Compound	Space group	Case	Method	Result
Mg3Nb2O8	Cmce	interstitial H	r2SCAN with HSE06 band edges	zero-phonon energy for hole capture at a centre of charge 0 4.49 eV; reorganization energy for hole capture by the q = 0 defect 0.89 eV; mean energy of the phonons coupled to hole capture by a centre of charge 0 94 meV; HR factor S, lower limit (h⁺ capture, charge state 0) 9.5; classical barrier ΔEb for non-radiative hole capture in the 0 charge state 3.65 eV; peak photon energy emitted if hole capture by the 0 charge state is radiative 3.60 eV
2H delafossite copper aluminum dioxide	-	C at the O position (C_O)	r2SCAN with HSE06 band edges	zero-phonon energy for hole capture at a centre of charge -1 1.88 eV; reorganization energy for hole capture by the q = -1 defect 0.54 eV; mean energy of the phonons coupled to hole capture by a centre of charge -1 69 meV; HR factor S, lower limit (h⁺ capture, charge state -1) 7.8; classical barrier ΔEb for non-radiative hole capture in the -1 charge state 0.83 eV; peak photon energy emitted if hole capture by the -1 charge state is radiative 1.34 eV
cuspidine (Ca4Si2O7F2)	-	Si vacancy (V_Si), 4e (0.23, 0.19, 0.63)	r2SCAN with HSE06 band edges	zero-phonon line for electron capture in charge state -1 3.37 eV; lattice reorganization energy λ (e⁻ capture, initial q = -1) 2.32 eV; Eem (radiative e⁻ capture, initial charge -1) 1.05 eV; emission linewidth at 300 K for electron capture by the -1 charge state 0.94 eV
1T-hafnium(IV) selenide	P-3m1	Nb at the Hf position (Nb_Hf)	r2SCAN+rVV10 with HSE06 band edges	zero-phonon line for electron capture in charge state +1 0.65 eV; lattice reorganization energy λ (e⁻ capture, initial q = +1) 0.25 eV; mean energy of the phonons coupled to electron capture by a center of charge +1 21 meV; HR factor S, lower limit (e⁻ capture, charge state +1) 12.0; classical NMP barrier (e⁻ capture, initial charge state +1) 0.17 eV; Eem (radiative e⁻ capture, initial charge +1) 0.41 eV